Calculated properties

## α-cristobalite SiO2(101) with 4.9 single silanols per nm², O atom (in C8H24N4O3Ta; bonded to 2 O) of the adsorbed product of the step O-Ta(NMe2)4* + O3 → O-Ta(NMe2)3(NMeCH2-OOOH)* (earlier: Ta(NMe2)5 binds at O-H and loses NMe2 as HNMe2), coverage 0.61 per nm²
r2SCAN ΔSCF on r2SCAN+rVV10 geometries results
remark: not checked against measurements; the product may have lower forms
initial-state part of the O 1s shift (relative to O bonded to 2 O in gaseous O3): -4.46 eV